Q: What does DFT-PBEsol give for Hf1 In2 O7 Si1 (space group No. 8)?
A: The ΔE$_{mix}$ vs. C2/m In$_{2}$Hf$_{2}$O$_{7}$ and C2/m In$_{2}$Si$_{2}$O$_{7}$ is 1.922 meV/atom.